First-principles data

Within DFT-PBEsol, the (110) surface of V2AuS4 (space group Imm2) (9.2 Å film) is found to have a surface energy of 1.10 J/m2.
BiSb3Se8 (space group P1) was studied in HSE06+D3 (remark: doubtful), where its energy of mixing from SbSe2 and BiSe2 in the C2/m structure equals 0.953 meV/atom.